Calculated properties

At the AM05 level, CGe3Si2 (space group P3m1) shows a density of states within about 0.2 eV of the Fermi level of 0.088 states/eV per atom.